First-principles data

With r2SCAN meta-GGA, we obtain for a Hf$_\text{Mg}$ center in cubic ordered Mg$_{0.25}$Zn$_{0.75}$Se (P$\bar{4}$3m) (an ordered alloy) a nearest-neighbour distance d$_{NN}$ of Hf (neighbour: Se), charge +2 of 2.54 Å, a displacement of Hf from the lattice site in charge state +2 of 0.01 Å, a nearest-neighbour distance d$_{NN}$ of Hf (neighbour: Se), charge +1 of 2.57 Å and a displacement of Hf from the lattice site in charge state +1 of 0.00 Å.